r²SCAN+U run on HfTi₅O₆ (P6̄) finished: largest atomic magnetic moment = 0.70 μ_B, net magnetization = 0.01 T, magnitude of the spin polarization at the Fermi level = 14 %, lowest energy among non-FM spin configurations, referenced to FM = -34 meV per magnetic atom
r²SCAN+rVV10 run on BaPtBi (P6̄m2) finished: B0 = 57 GPa